Calculations on the reaction C2F3O2* + H2 → CF3COOH + H* at a full inhibitor layer of CF3COOH (bound by CF3COOH → C2O2F3* + ½ H2; 5.6 per nm²) on TiN(100) (clean surface) (1.78 nm² periodic slab model) with r2SCAN+rVV10 (remark: this method missed its lab check on layers' densities and losses; a higher saddle may lie on the way) yield an activation barrier relative to the adsorbed state of 1.57 eV and an apparent activation energy relative to the separated reactants of 1.54 eV.
With transition-state theory on ωB97M-V//r2SCAN+rVV10, we obtain for the reaction O-H* + Ru(acac)2(CO)2 → O-Ru(acac)(CO)2* + Hacac (Ru(acac)2(CO)2 = bis(acetylacetonato)dicarbonylruthenium) at a full inhibitor layer of bis(dimethylamino)dimethylsilane (bound by SiMe2(NMe2)2 + H* → SiC4H12N* + C2H7N; 2.1 per nm²) on amorphous SiO2 with 4.1 OH/nm² (1.45 nm² periodic slab, gas held at 10 Pa) (remark: not checked against measurements; one patch of a glass that a learned potential made; the slab has a lower form; with estimated vibrations) an E_A (Arrhenius) for volatile product desorption at 250 °C of 1.23 eV and a log10 k_des (k_des in s⁻¹) for the gaseous product at 250 °C of 7.0.
With transition-state theory on rev-vdW-DF2//r2SCAN+rVV10, we obtain for the reaction C3H9OSi* + H* → C3H10OSi at a full inhibitor layer of (dimethylamino)trimethylsilane (bound by SiMe3(NMe2) + H* → SiC3H9* + C2H7N; 3.1 per nm²) on OH-terminated monoclinic HfO2(-111) (2.3 terminal and 2.3 bridging OH nm⁻²) (1.31 nm² periodic slab model) (remark: r2SCAN+rVV10 missed its lab check on layers' densities and losses) an E_A (Arrhenius) for volatile product desorption at 250 °C of 0.97 eV and a log10 k_des (k_des in s⁻¹) for the gaseous product at 250 °C of 9.0.
With transition-state theory on r2SCAN+rVV10, we obtain for the reaction [C6H6N]* + HfCpCl3 → Cl* + [C6H6N]Hf(C5H5)Cl2* (HfCpCl3 = trichloro(cyclopentadienyl)hafnium) at a full inhibitor layer of aniline (bound by aniline → C6H6N* + ½ H2; 2.7 per nm²) on clean W(110) (1.48 nm² periodic slab, gas held at 10 Pa) (remark: not checked against measurements; an unconfirmed saddle; the product can fall back, so it assumes a further step that takes 1 s; with estimated vibrations) a log10(r_net / s⁻¹) per site at 150 °C, competing reactions neglected of -4.2, a log10(r_net / s⁻¹) per site at 250 °C, competing reactions neglected of -6.3 and a log10(r_net / s⁻¹) per site at 350 °C, competing reactions neglected of -7.6.
With r2SCAN+rVV10, we obtain for bis(acetylacetonato)dioxomolybdenum adsorbed on bare Cu(111) (1.48 nm² cell) an energy of molecular adsorption, with negative values meaning bound of -2.19 eV.